Simulation summary

monoclinic HfO2 (P2_1/c), Al_Hf-Cu_i complex, charge +1, spin 1/2, about C1 symmetry, nucleus: O with 1 Cu at 1.92 Å and 3 Hf at 2.12 to 2.18 Å, 1.92 Å from the atom with the most spin / HSE06 hybrid DFT / isotropic ¹⁷O hyperfine coupling a -28.4 MHz / axial ¹⁷O hyperfine coupling b (A∥ = a + 2b) -13.8 MHz / quadrupole coupling eQVzz/h of ¹⁷O -2.68 MHz / field-gradient asymmetry η 0.57 / net spin on the atom (in its Voronoi cell) 0.073 electrons / net s spin on the atom (in its PAW sphere) 0.004 electrons
α-Al2O3 (R-3c), Si_Al-Zr_Al complex, charge +1, spin 1/2, about C1 symmetry, nucleus: O with 1 Si at 1.69 Å, 2 Al at 1.90 to 2.17 Å and 1 Zr at 2.09 Å, 2.09 Å from the atom with the most spin / HSE06 hybrid DFT (remark: this charge is never the stable one) / isotropic ¹⁷O hyperfine coupling a -16.7 MHz / axial ¹⁷O hyperfine coupling b (A∥ = a + 2b) -5.79 MHz / quadrupole coupling eQVzz/h of ¹⁷O -3.85 MHz / field-gradient asymmetry η 0.76 / net spin on the atom (in its Voronoi cell) 0.070 electrons / net s spin on the atom (in its PAW sphere) 0.002 electrons
m-ZrO2, Mn_Zr, charge +2, spin 1/2, about C1 symmetry, nucleus: O with 1 Mn at 2.00 Å and 3 Zr at 2.21 to 2.64 Å, 2.0 Å from the atom with the most spin / PBEsol on HSE06 geometries (remark: the ground state is unsure; may be spin-contaminated) / isotropic ¹⁷O hyperfine coupling a 9.24 MHz / axial ¹⁷O hyperfine coupling b (A∥ = a + 2b) -12.1 MHz / quadrupole coupling eQVzz/h of ¹⁷O -2.56 MHz / net spin on the atom (in its Voronoi cell) -0.064 electrons